Computed values

GGA-PBEsol gives orthorhombic NbTa₂ZrN₄ (Cmmm) (at 1.5 GPa) a theoretical bandgap of 0.0 eV.